Computed values

| crystal | case | functional | remark | E^f (q = -1) [eV] |
|---|---|---|---|---|
| near-interface H interstitial at SiO2 on GaN(1-100) | 2.1 Å into the amorphous SiO2 from interface 1, bonded to 1 O at charge +1, bonded to 1 Ga at charge -1, Fermi level at the VBM of GaN, against H2 molecules | HISS | one site in one model; its depth differs with its charge; not checked against measurements | 4.93 |